Calculated properties

## TiPt₂S₂Se₄ (P3̄m1, No. 164), neutral point defect v(Ti), 36-atom cell
rVV10 results
remark: doubtful: the average over energy may be far from the value at the Fermi level itself, and can even change the other way
density of states within about 0.4 eV of the Fermi level: 0.373 states/eV per atom

## Ni₅Ge (Cmmm, No. 65), (100) facet, 5.3 Å film
PBEsol+DMFT results
largest lasting moment of a d shell in the paramagnet: 0.543 μB
largest instantaneous moment of a d shell: 1.030 μB
mass enhancement of the quasiparticles: 2.496

## MnAgZn (P4/nmm, No. 129), (110) facet, 3.9 Å film
optPBE-vdW results
work function: 4.6 eV

## B2 VRu (Pm3̄m, No. 221), point defect Hf(V), 1 in 16
PET-OMat-S (machine-learned potential) results
substitution energy: -0.6 eV

## CaMg5As4 (P-3m1), (11-20) surface, 6.4 Å film
DFT-HSE06 results
electron affinity: 3.6 eV

## YCu4P2 (P42/mnm), (001) surface, 7.5 Å film
DFT-PBEsol results
work function: 4.0 eV

## Au₂BrI, 2D sheet
DFT-r2SCAN results
remark: doubtful
ionization energy: 5.0 eV

## α-FeSi₂, (001) facet, 15.3 Å film
DFT-PBEsol results
density of states within about 0.2 eV of the Fermi level: 0.492 states/eV per atom

## Sr₃Ga₃Ge₂NbO₁₄ (P321, No. 150)
r²SCAN0 results
computed widest gap near the Fermi level: 6.330 eV
computed gap between filled and empty levels: 6.330 eV

## MnFeCu2Te4 (P-42m)
AM05 results
remark: not the ground state
computed band gap: 0.0 eV

## SrYPt₂P₂ (P3̄m1, No. 164)
DFT-r2SCAN results
lattice constant a: 4.115 Å
lattice constant c: 8.382 Å
density: 8.491 g/cm³
mean distance to the nearest neighbour: 2.635 Å
shortest distance between two atoms: 2.377 Å

## AgSbS₃ (C2/m, No. 12)
DFT-PBEsol results
volume: 23 Å³/atom

## TaSiTe (P4/nmm, No. 129), point defect Br(Te), 1 in 8
r²SCAN+rVV10 results
density of states within about 0.4 eV of the Fermi level: 0.443 states/eV per atom

## SbAsTe₃ (Pnma, No. 62)
TASK results
mean electron effective mass: 0.17 m_e

## ferroelectric LiTaO₃, point defect P(O), 1 in 24
DFT-HSE06 results
computed widest gap near the Fermi level: 1.839 eV
computed gap between filled and empty levels: 1.839 eV
net spin moment of the cell: 1 μB
largest spin moment on one atom: 0.423 μB
experimental value: undoped LiTaO3 (R3c): band gap 4.7 eV

## Ta₁₅Ru (Pm3̄m, No. 221), neutral point defect v(Ta) (site 1 of 4), 32-atom cell, Ru-rich
DFT-HSE06 results
remark: doubtful: it includes the strain energy of another functional's geometry
formation energy: 3.7 eV

## CrMn₅Fe₂ (I4/mmm, No. 139)
r²SCAN+rVV10 results
remark: doubtful: the cell may not be fully relaxed
density of states within about 0.4 eV of the Fermi level: 0.950 states/eV per atom

## Cs6K4AgAuBi4 (C2/m)
DFT-PBEsol results
mean electron effective mass: 0.12 m_e

## Ag₂Cu₃Al, (001) surface slab, about 13 Å thick (on the ordered crystal's own axes), with Co for the outermost Ag
DFT-HSE06 results
computed band gap: 0.0 eV

## BaCu (R-3m)
DFT-PBEsol results
remark: doubtful: the average over energy may be far from the value at the Fermi level itself, and can even change the other way
density of states within about 0.4 eV of the Fermi level: 0.770 states/eV per atom

## Sr₄Zn (I4/m, No. 87), (001) facet, 8.0 Å film
DFT-r2SCAN results
mean distance to the nearest neighbour: 3.352 Å
distance between the film's outermost nuclei: 6.191 Å
shortest distance between two atoms: 3.268 Å

## 15R-ZnS (R3m), C substituting for S (site 4 of 5), 5% C
DFT-HSE06 results
computed widest gap near the Fermi level: 2.949 eV
computed gap between filled and empty levels: 0.000 eV
experimental value: undoped ZnS (cubic, F-43m): band gap 3.67 eV (298 K)

## LaGa₂Si₂ (P3̄m1, No. 164), (101̄1) facet, 13.0 Å film
DFT-PBEsol results
surface energy: 0.9 J/m2

## YClBr2 (C2/m)
HSE06+D3(BJ) results
computed smallest direct gap: 5.095 eV